DFT results

[DFT-PBEsol] monoclinic PtPd2Au in C2/m, monoclinic, (11-20) slab, film thickness 6.9 Å: surface energy = 1.88 J/m2
[DFT-r2SCAN] tetragonal EuCrO4 in I41/amd, tetragonal, (100) slab, film thickness 10.9 Å: surface energy = 0.45 J/m2
[DFT-r2SCAN] monoclinic TaPt3Ni in C2/c, monoclinic, (001) slab, film thickness 4.4 Å: surface energy = 1.98 J/m2
[HSE12s] rhombohedral Ti3WRu4 in R-3m, rhombohedral, (11-20) slab, film thickness 8.6 Å (remark: doubtful: it includes the strain energy of another functional's geometry): surface energy = 2.61 J/m2
[DFT-PBEsol] trigonal SrMg2F6 in P-31m, trigonal, (11-20) slab, film thickness 10.5 Å: surface energy = 0.68 J/m2
[DFT-PBEsol] IrRh2Ni2Al5 in R3m, (11-20) surface, 4.2 Å film: surface energy = 2.04 J/m2
[DFT-HSE06] cubic RhZnSn in F-43m, cubic, (110) slab, film thickness 10.7 Å (remark: doubtful: it includes the strain energy of another functional's geometry): surface energy = 1.07 J/m2
[DFT (LDA)] cubic HfMnIrRh in F-43m, cubic, (110) slab, film thickness 8.9 Å (remark: doubtful: it includes the strain energy of another functional's geometry): surface energy = 2.53 J/m2
[r²SCAN+rVV10] RuPt in P4/mmm, (110) surface, 5.7 Å film (remark: doubtful: it includes the strain energy of another functional's geometry): surface energy = 2.95 J/m2
[DFT-PBEsol] orthorhombic BaPd4B in Pnma, orthorhombic, (001) slab, film thickness 17.9 Å: surface energy = 1.11 J/m2
[SevenNet-0 (machine-learned potential)] tetragonal Rh8Co in I4/mmm, tetragonal, (001) slab, film thickness 3.7 Å (remark: not the ground state): surface energy = 1.64 J/m2
[MACE-MPA-0 (machine-learned potential)] orthorhombic Na3BrI2 in Immm, orthorhombic, (010) slab, film thickness 9.4 Å: surface energy = 0.10 J/m2
[DFT-HSE06] tetragonal Ru4PdSi5 in P4/mmm, tetragonal, (110) slab, film thickness 8.2 Å (remark: doubtful: it includes the strain energy of another functional's geometry): surface energy = 1.54 J/m2
[MEAM (force field)] hexagonal Co5Ni in P-62m, hexagonal, (10-10) slab, film thickness 3.7 Å: surface energy = 2.01 J/m2
[DFT-r2SCAN] eta-AuSn4 in Ccce, orthorhombic, (001) slab, film thickness 6.5 Å: surface energy = 0.43 J/m2
[DFT-PBEsol] tetragonal ordered LaGa0.8Al0.2 in P4/mmm, tetragonal, (101) slab, film thickness 7.3 Å: surface energy = 1.08 J/m2